Computed values

LAK run on ordered Cs2PbCl2I0.5Br1.5 (No. 38) finished: harmonic average of the effective mass of holes over crystal directions = 0.522 mₑ
r²SCAN+D3(BJ) run on Sr2SnI6 (No. 12), ultrathin sheet, 2 layers finished: electron affinity χ = 3.52 eV